Within a dielectric-dependent hybrid + spin-orbit coupling, a PbSn0.25Ti0.75O3/K0.5Ag0.5NbO3 heterostructure, coherently strained to (001)-oriented AgTaO3 (remark: this method failed a lab check: barrier for electrons) is found to have a barrier height for electrons going from PbSn0.25Ti0.75O3 to K0.5Ag0.5NbO3 of -0.473 eV.
Within r²SCAN+rVV10 with HSE06 band edges, P3121 B2O3(01-11) on F-43m InP(110) is found to have a barrier height for holes going from B2O3 to InP of -3.75 eV and a barrier height for electrons going from InP to B2O3 of 3.38 eV.